First-principles data

Task: estimate the r2SCAN+rVV10 result for a monoclinic MgGeO₃ (110)/rhombohedral TlSbTe₂ (0001) stack.
Answer: W_sep 0.257 J m⁻², minimum interfacial distance 2.82 Å and dipole-induced potential shift at the interface 0.0880 eV

Task: estimate the r2SCAN+rVV10 result for P-3m1 Ag2F(10-10) on I4/mmm Ca4P2O(001) (remark: this method failed a lab check: work of separation).
Answer: W_sep 2.21 J m⁻²

Task: estimate the r2SCAN+rVV10 result for a hexagonal MoS₂ (0001)/rhombohedral Sb₂Te₂Se (0001) stack.
Answer: W_sep 0.283 J m⁻², minimum interfacial distance 3.55 Å and dipole-induced potential shift at the interface 0.129 eV

Q: What does r2SCAN+rVV10 give for a rhombohedral BiFeO₃ (112̄0)/orthorhombic SrSnO₃ (001) stack?
A: The W_sep is 2.88 J m⁻², the minimum interfacial distance is 1.90 Å and the dipole-induced potential shift at the interface is -0.360 eV.

Task: estimate the r2SCAN+rVV10 result for a hexagonal Ta₃AlC₂ (0001)/cubic ZrIr₃ (111) stack.
Answer: W_sep 5.64 J m⁻², minimum interfacial distance 2.49 Å and interfacial contact potential 0.116 eV

Q: What does r2SCAN+rVV10 give for an orthorhombic ZrGe₂ (021)/hexagonal Ti (0001) stack?
A: The W_sep is 3.64 J m⁻², the minimum interfacial distance is 2.47 Å and the interfacial contact potential is 0.0827 eV.

Q: What does r2SCAN+rVV10 give for a rhombohedral PtCoO₂ (0001)/hexagonal WC (101̄0) stack?
A: The W_sep is 6.37 J m⁻², the minimum interfacial distance is 1.98 Å and the interfacial contact potential is -0.187 eV.

Task: estimate the r2SCAN+rVV10 result for a tetragonal Fe₂B (101)/rhombohedral MgCN₂ (011̄2) stack (remark: this method failed a lab check: work of separation).
Answer: W_sep 1.09 J m⁻²